DFT results

Crystal	Space group	Functional	Remark	top zone-centre optical mode [cm^-1]
LiClO₄·3H₂O	#186	r²SCAN+rVV10	without LO-TO splitting	3724